Calculated properties

When a 5-atom Ru cluster on the bare TiN(100) surface (lowest flat-lying form) is calculated with r2SCAN+rVV10, the min. d(Ru–Ru), intracluster is 2.40 angstrom, the d$_{min}$ to surface N is 1.98 angstrom, the q$_{B}$(cluster) is -0.85 e, the Σm_Hirshfeld over the cluster atoms (spin only) is 2.0 μ_B and the cluster–support adhesion energy, E$_{adh}$ (gas-phase cluster fixed in the adsorbed geometry as reference, positive for binding) is 11.32 eV.
When the Ru_3 cluster on a 1T-SnS$_{2}$ monolayer (lowest flat-lying form) is calculated with r2SCAN+rVV10 (remark: its magnetic state differs between methods; the flat form isn't level), the min. d(Ru–Ru), intracluster is 2.41 angstrom, the d$_{min}$ to surface S is 2.17 angstrom, the q$_{B}$(cluster) is 0.98 e, the Σm_Hirshfeld over the cluster atoms (spin only) is 3.3 μ_B and the cluster–support adhesion energy, E$_{adh}$ (gas-phase cluster fixed in the adsorbed geometry as reference, positive for binding) is 8.11 eV.
When a cluster of 3 ruthenium atoms on the (101) face of α-cristobalite SiO$_{2}$ bearing 4.9 NH$_{2}$ groups per square nanometer (lowest flat-lying form) is calculated with r2SCAN+rVV10 (remark: may include a change of the surface itself; the surface is metastable, as it has a lower form), the min. d(Ru–Ru), intracluster is 2.37 angstrom, the d$_{min}$ to surface N is 2.30 angstrom, the q$_{B}$(cluster) is -0.05 e, the Σm_Hirshfeld over the cluster atoms (spin only) is 7.7 μ_B and the cluster–support adhesion energy, E$_{adh}$ (gas-phase cluster fixed in the adsorbed geometry as reference, positive for binding) is 1.95 eV.